The (001) face of Zn₂La₃Ge₂ (Immm, no. 71) was studied in r²SCAN, where its specific surface energy equals 0.6 J m-2.

The (010) face of Ga₂Au₃Y (C2/m, no. 12) was studied in r²SCAN, where its specific surface energy equals 1.1 J m-2.